DFT results

An O atom (bonded to 4 In; 3.30 Å from the defect) at an O vacancy (charge 0; the missing O was bonded to 3 In and 1 Zn; nearest metals Zn at 1.6 Å, In at 2.0 Å, In at 2.0 Å, In at 2.9 Å and In at 3.1 Å) in amorphous In-Zn mixed oxide with a molar In-to-Zn ratio of 1:1 was studied in HSE06 on r2SCAN geometries (remark: such values missed their lab check; a learned potential made the glass), where its ¹⁷O quadrupolar coupling constant C_Q equals -3.38 MHz.
Within ωB97M-V/SMD//B3LYP-D4, the aqueous cleavage of the Ge-O bond of Ge(GeH3)3-OH (a cluster model of germanium) by acid hydrolysis with H3O⁺ (3 further explicit waters, etchant at 1 mol/L, associative path) (remark: this method missed its lab check; the change with temperature is unreliable; the vibrations don't confirm a saddle) is found to have a maximum Gibbs energy rise from the reactants or any minimum to a later transition state at 80 °C of 42.8 kJ mol⁻¹, a log10 k (Eyring, per bond, k in s⁻¹, 80 °C, 1 M etchant) of 6.5, a maximum Gibbs energy rise from the reactants or any minimum to a later transition state at 160 °C of 58.4 kJ mol⁻¹ and a log10 k (Eyring, per bond, k in s⁻¹, 160 °C, 1 M etchant) of 5.9.